DFT results

amorphous SiO2 with 4.1 OH per 100 Å² of surface, bis(ethylcyclopentadienyl)ruthenium adsorbed on a full inhibitor layer of (dimethylamino)trimethylsilane (bound by SiMe3(NMe2) + H* → SiC3H9* + C2H7N; 2.8 per nm²), 1.45 nm² of surface per supercell
functional: transition-state theory on optB88-vdW//r²SCAN+rVV10
remark: not checked against measurements; one patch of a glass that a learned potential made; the slab has a lower form; with estimated vibrations
log10 of the rate constant for non-dissociative desorption in s⁻¹ at 150 °C: 9.2
log10 of the rate constant for non-dissociative desorption in s⁻¹ at 250 °C: 11.0
log10 of the rate constant for non-dissociative desorption in s⁻¹ at 350 °C: 12.1

adsorbed SiHCl3 on a fluorinated α-Al2O3 (0001) surface carrying 15.3 bridging F atoms per nm², molecularly adsorbed at 0.73 per nm²
functional: r²SCAN+rVV10
distortion energy of the surface on adsorption: 0.00 eV
adsorbate contribution to the deformation energy: 0.00 eV
interaction energy of the deformed adsorbate and surface: -0.32 eV
adsorption energy contribution from nonlocal vdW correlation: -0.25 eV
ZPE change on adsorption: 0.01 eV
highest adsorbate harmonic frequency: 2301 cm^-1

amorphous Ga-Zn oxide (Ga:Zn = 1:2), O atom (neighbours Ga at 1.86 Å (which has 4 O), Zn at 1.92 Å (4 O), Zn at 2.15 Å (4 O), Zn at 2.27 Å (4 O); 2.61 Å from the defect) at an O vacancy (charge +1; the missing O was bonded to 4 Zn; nearest metals Zn at 1.7 Å, Zn at 2.1 Å, Zn at 2.1 Å, Zn at 2.6 Å and Zn at 3.2 Å)
functional: r²SCAN
remark: not checked against measurements; a learned potential made the glass; this form is never the stable one in HSE06
one-third of the trace of the ¹⁷O hyperfine tensor: -92.0 MHz
¹⁷O hyperfine principal value (smallest in magnitude): -85.0 MHz
principal ¹⁷O HFCC (middle in magnitude): -85.0 MHz
largest-magnitude principal value of the ¹⁷O hyperfine tensor: -106 MHz

Ti2N (P42/mnm), Co migration by the vacancy mechanism, on Ti's site, paired with a vacancy of Ti
functional: optB86b-vdW on r²SCAN geometries
magnetic moment of Co in the lowest-energy state: 0.0 μ_B

monolayer MoS2, one impact of a neutral 5 eV H atom, 0° off-normal, 0 K slab, initial line of flight 1.44 and 1.89 Å from two S atoms of the top layer, depth z positive into the slab from the outermost host atom
functional: r²SCAN molecular dynamics
remark: one trajectory, not a mean
slab kinetic energy at 0.3 fs: 0.00 eV
slab kinetic energy at 2.3 fs: 0.00 eV
slab kinetic energy at 4.3 fs: 0.00 eV
slab kinetic energy at 6.3 fs: 0.00 eV
slab kinetic energy at 8.3 fs: 0.01 eV
slab kinetic energy at 10.5 fs: 0.02 eV

free pair of neutral cobalt and mercury atoms, lowest-lying electronic state obtained
functional: scalar-relativistic r²SCAN
ε_HOMO(R = 0.8 Å): -4.91 eV
ε_HOMO(R = 0.9 Å): -4.71 eV
ε_HOMO(R = 1 Å): -4.65 eV
ε_HOMO(R = 1.1 Å): -4.64 eV
ε_HOMO(R = 1.2 Å): -4.44 eV
ε_HOMO(R = 1.3 Å): -3.92 eV

amorphous HfO2 with 6.7 OH per 100 Å² of surface, inhibitor layer of (dimethylamino)trimethylsilane (bound by SiMe3(NMe2) + H* → SiC3H9* + C2H7N), 1.19 nm² of surface per supercell
functional: optB88-vdW//r²SCAN+rVV10
remark: r2SCAN+rVV10 missed its lab check on layers' densities and losses; one patch of a glass that a learned potential made; sensitive to the site
reaction energy per molecule for raising the grafting density from 0 to 0.8 nm⁻²: -1.01 eV
reaction energy per molecule for raising the grafting density from 0.8 to 1.7 nm⁻²: -1.11 eV
reaction energy per molecule for raising the grafting density from 1.7 to 2.5 nm⁻²: -0.81 eV
reaction energy per molecule for raising the grafting density from 2.5 to 3.3 nm⁻²: -0.59 eV

gaseous Rh(OH)⁺, cation of: hydroxorhodium
functional: ωB97M-V//ωB97X-D3(BJ)
remark: a ground state's spin is unsure
spin multiplicity of the lowest electronic state: 4

amorphous InGaZnO4 with 6.9×10¹⁴ OH/cm², reaction O-H* + O-SiHCl2* → (O)2SiHCl* + HCl (later ligand exchange; following O-H* + SiHCl3 → O-SiHCl2* + HCl; the grafted Si is bonded to one O of the surface), slab model with a 1.16 nm² lateral cell
functional: r²SCAN+rVV10
remark: one patch of a glass that a learned potential made; the saddle covers only part of the step
net Bader charge of the reacting O atom at the saddle point: -1.34 e
net Bader charge of the reacting H atom at the saddle point: 0.61 e
net Bader charge of the reacting Si atom at the saddle point: 3.07 e
net Bader charge of the reacting Cl atom at the saddle point: -0.78 e

amorphous Si3N4 film surface with NH2 and NH site densities of 4.3 and 4.3 nm⁻², respectively, reaction [C2H2N3]* + HfCp(NMe2)3 → NMe2* + [C2H2N3]Hf(C5H5)(NMe2)2 (HfCp(NMe2)3 = (cyclopentadienyl)tris(dimethylamido)hafnium) at a full inhibitor layer of 1,2,4-triazole (bound by triazole + NH2* → C2H2N3* + NH3; 3.4 per nm²), less one molecule per cell,, 1.16 nm² of surface per supercell
functional: ωB97M-V//r²SCAN+rVV10
remark: not checked against measurements; its edge-sharing tetrahedra may be unusually reactive; one patch of a glass that a learned potential made; the slab has a lower form
reaction energy from the separated reactants to the adsorbed products: -1.52 eV
overall reaction energy, separated reactants to separated products: -0.81 eV

wurtzite aluminium nitride (P63mc, no. 186), P-on-Al substitution (P_Al), +2 charge state, 1 × 10²⁰ defects per cm³, excluding scattering by free carriers, isotropic average
functional: HSE06 (partly with r²SCAN force constants) + T-matrix and Boltzmann transport
remark: the same calculation in r2SCAN missed its lab check on dopants that give free carriers
κ_lat at 300 K with the defects modeled as pure mass disorder: 334 W/mK

anatase TiO2 supercell of 12 formula units with 1 Ti replaced by Ba and 1 O vacancy, most stable configuration found, fully relaxed cell, P1 symmetry, ideal anatase axes with a ≤ b
functional: r²SCAN+rVV10
remark: not checked against measurements; the anatase cell is partly reconstructed; includes local shifts around the defects
site-averaged Ti polar displacement δa: 0.054 angstrom
average b-axis polar displacement of titanium atoms: 0.001 angstrom
mean Ti polar displacement along the c axis: 0.041 angstrom
ionic polarisation (point-charge model, formal valences): 14.9 μC/cm²